First-principles data

Calculations on the neutral point defect Vac_Te (site 6 of 7) in Mo2V2SeTe7 (P3m1) (36-atom cell, from the pure elements) with rVV10 yield an E_f of 0.7 eV. Calculations on the neutral point defect Si_Mn in calcium manganese silicide (CaMnSi) (P4/nmm) (24-atom cell, from the pure elements) with r²SCAN+rVV10 (remark: doubtful: it includes the strain energy of another functional's geometry) yield an E_f of 0.0 eV. Calculations on a neutral Zr vacancy in ZrSe2 (Pca21) (24-atom cell, Se-rich) with BLYP (remark: doubtful: it includes the strain energy of another functional's geometry) yield an E_f of 1.8 eV. Calculations on the neutral point defect C_i in osbornite (titanium nitride) (32-atom cell, Ti-rich) with PET-OMat-S (machine-learned potential) yield an E_f of 5.5 eV.